Calculated properties

According to r2SCAN ΔSCF on r2SCAN+rVV10 geometries, a surface Hf atom (bonded to 6 O, and to O of the adsorbate; 1.3 Å below the adsorbate-free surface's top heavy atom) beside intact adsorbed iPrOH on bare, unpassivated ($\bar{1}$11) surface of the monoclinic polymorph of HfO$_2$ (surface concentration Γ = 0.76 nm⁻²) (remark: its lab check passed, but had no case like this; its calibration, in a metal, may not carry over; less sure for a transition metal in a compound) has a core-level Hf 4f7/2 binding energy (from the vacuum level of the adsorbate-free surface, calibrated to one measured line) of 21.62 eV.